1. gaseous MoBr(CO)3, name: bromotricarbonylmolybdenum: ωB97X-D3(BJ) molybdenum–bromine distance 2.433 Å, shortest centre–ligand Mo–C bond distance 1.930 Å, longest Mo–C distance from the central atom to a ligand 1.983 Å, narrowest Br–Mo–C angle 110 degrees, widest Br–Mo–C angle 135 degrees, minimum C-Mo-C angle 82 degrees